r2SCAN+rVV10 predicts that the band of the umbrella of CH3 bonded to Al (3 modes per cell) at the reacting site after the step O-SiMe3* + [AlMe2(OiPr)]2 → O-Al2Me3(OiPr)2* + SiMe4 (earlier: SiMe3(NMe2) binds at O-H and loses NMe2 as HNMe2) on (101)-oriented alpha-cristobalite SiO2 with 4.9 Q3 Si-OH surface sites per nm² (supercell cross-section 1.6 nm²) (remark: not checked against measurements; the product may have lower forms) has an out-of-plane IR intensity per cell of 63 km/mol.
DFT-r2SCAN predicts that heavily doped AlAs (F-43m) with 1.56% substitution of Al by Si ([Si] = 3.4×10²⁰ cm⁻³) (host at its undoped r2SCAN lattice constants, with an ordered array of neutral impurities) (remark: the same calculation in HSE06 missed its lab check) has a SOC-induced change in the optical effective mass (undoped host, rigid-band approximation, same electron concentration) of 0.0 %.
DFT-HSE06 predicts that a Ge dangling bond back-bonded to three Ge atoms near the Al2O3/Ge(001) interface (0.7 Å into the Ge from interface 1, the upper (001) face of Ge against Al2O3, total charge 0, reaction: Ge-H + H′2 → Ge-H′ + HH′) (remark: one path at one site in one model; an end point may not be fully relaxed; the path dips below its start; not checked against measurements) has a reaction energy (negative = exothermic) of 0.00 eV.
DFT-r2SCAN gives hafnium in place of an iridium atom in amorphous Ir45Ta55 (arithmetic mean over sites) (remark: a learned potential made the glass) an atoms-in-molecules (AIM) charge on Hf of 1.39 e, a volume assigned to hafnium by Bader partitioning of the charge density of 12.9 Å^3, a local magnetic moment of Hf of 0 μ_B and a first-neighbour distance of the Hf atom of 2.60 Å.